Simulation summary

Task: estimate the PET-MAD-S 1.6 (machine-learned potential) result for AlTi4SiN2 (space group P-6m2, #187).
Answer: formation energy -1.3 eV/atom

Q: What does PET-OMAD-S (machine-learned potential) give for Ti6As (space group P-31m, #162)?
A: The formation energy is -0.1 eV/atom.

Q: What does hybrid DFT (HSE06) give for Au2Hf (space group I4/mmm, #139)?
A: The formation energy is -0.6 eV/atom.

Task: estimate the DFT (r2SCAN) result for AlCu2Ni (space group P4/mmm, #123).
Answer: formation energy -0.3 eV/atom

Task: estimate the hybrid DFT (HSE06) result for ordered ZnSnSe1.5Te0.5 (space group Cm, #8) (remark: doubtful: it relaxed to a cell whose proportions differ from the given one's by over 8%).
Answer: formation energy -0.5 eV/atom

Q: What does TPSS give for YBa2S3 (space group P-3m1, #164) (remark: doubtful: it includes the strain energy of another functional's geometry)?
A: The formation energy is -2.2 eV/atom.

Q: What does DFT (r2SCAN) give for In2Au3AgY2 (space group P-4m2, #115)?
A: The formation energy is -0.7 eV/atom.

Task: estimate the optB88-vdW result for Cu5CaSi (space group P4/mmm, #123) (remark: doubtful: it includes the strain energy of another functional's geometry).
Answer: formation energy 0.1 eV/atom